Computed values

- TiV2Ta3Ge3 in No. 38: rSCAN (remark: doubtful: it includes the strain energy of another functional's geometry) alloy formation enthalpy from the P-62m parent compounds TiTaGe and VTaGe 20.67 meV per atom